DFT results

[r²SCAN on HSE06 geometries] antiferrodistortive SrTiO3, substitutional chromium on the titanium site, charge +1, spin 1/2, about C1 symmetry, nucleus: Cr with 6 O at 1.75 to 2.11 Å, part of the defect and with the most spin (remark: not checked against measurements; some of the distortion may be the host's own): quadrupole coupling eQVzz/h of ⁵³Cr = -4.97 MHz
[rev-vdW-DF2] Al(Me-amd)I2 adsorbed on Al/Cu-terminated η2-CuAl(001) (axes b < c < a), Me-amd: N,N'-dimethylacetamidinate (remark: this method missed its lab check): adsorption energy (negative if bound) = -2.74 eV, formation energy (against Al(s), CH4(g), NH3(g), HI(g) and H2(g)) = -1.55 eV
[r2SCAN] grain-boundary diffusion of Cl in the Σ9 (221)[1-10] symmetric tilt boundary of bcc Mo (remark: this method missed its lab check): energy of the substitutional Cl above the most stable state of Cl there = 0.11 eV, energy of the pair of substitutional Cl and a vacancy on Mo sites above the most stable state of Cl there = 0.20 eV, energy of the Cl interstitial or interstitialcy above the most stable state of Cl there = 0.00 eV
[rev-vdW-DF2] reaction Ru(dmbd)(CO)3(g) + Al(CH3)3(g) → RuAl(s) + 9/4 CHCCCH(g) + 3 CO(g) + 29/4 H2(g), dmbd: 2,3-dimethylbutadiene (remark: this method missed its lab check, putting depositions too far uphill): electronic reaction energy = 13.71 eV, reaction free energy with each gas at 1 bar (200 °C) = 5.45 eV, reaction free energy with each gas at 1 bar (300 °C) = 4.08 eV, reaction free energy with each gas at 1 bar (400 °C) = 2.70 eV
[r²SCAN on HSE06 geometries] HfZrO4 (Pc, #7), nitrogen–nitrogen defect pair (N_O–N_O), polar orthorhombic phase, Hf and Zr in alternate (001) planes, charge -1, spin 1/2, on the O site with 2 Hf and 1 Zr at a mean 2.11 Å and the O site with 2 Hf and 2 Zr at a mean 2.19 Å, about C1 symmetry, nucleus: Hf with 1 N at 2.10 Å and 6 O at 2.11 to 2.25 Å, 2.1 Å from the atom with the most spin (remark: this charge is never the stable one): net spin on the atom (in its Voronoi cell) = -0.002 electrons
[HSE06] SiO2/Si0.75Ge0.25(110) interface with the Si0.75Ge0.25 strained to Si, Si dangling bond (backed by three Si, a centre of the Pb family) with added OH near the interface, 0.8 Å into the Si0.75Ge0.25 from interface 2 (remark: one site in one model; the site was built around H, so may be tight; a lower structure may be missing; not checked against measurements): binding energy (positive if bound) relative to a free OH radical (charge 0 before and after) = 4.28 eV, binding energy (positive if bound) relative to a free OH radical (Fermi level at the VBM of Si0.75Ge0.25) = 4.28 eV, binding energy (positive if bound) relative to a free OH radical (Fermi level at mid-gap of Si0.75Ge0.25) = 4.28 eV, binding energy (positive if bound) relative to a free OH radical (Fermi level at the CBM of Si0.75Ge0.25) = 4.24 eV
[r2SCAN] amorphous In-Ga oxide (In:Ga = 1:5), O atom (bonded to 1 In and 2 Ga; 3.04 Å from the defect) (the higher in shift of 2 such) at an O vacancy holding one H (charge -1; as H on metal; the missing O was bonded to 1 In and 2 Ga; nearest metals Ga at 1.4 Å, Ga at 1.6 Å, In at 2.4 Å, Ga at 2.8 Å and Ga at 3.4 Å) (remark: not checked against measurements; a learned potential made the glass; metals trap two of the electrons, and in HSE06 such forms are almost never as stable as charge +1; without the cell's charged background, about 0.2 eV higher per unit of positive charge; with the core hole its sign may differ): initial-state O 1s binding-energy shift (relative to its element's mean in the defect-free film) = 0.49 eV, initial-state O 1s binding-energy shift (relative to the same atom without the defect) = 0.13 eV
[r2SCAN] monoclinic HfO2 (P21/c, #14), tantalum–barium defect pair (Ta_Hf–Ba_Hf), net spin 1 μB at charge 0 and 0 μB at charge -1, in a metastable form at charge -1 (remark: one charge is never the lowest (negative U); from an extrapolated curve; such values missed their lab check): relaxation energy (charge 0, from the geometry of charge -1) = 0.92 eV, Huang Rhys factor (charge 0, from the geometry of charge -1) = 39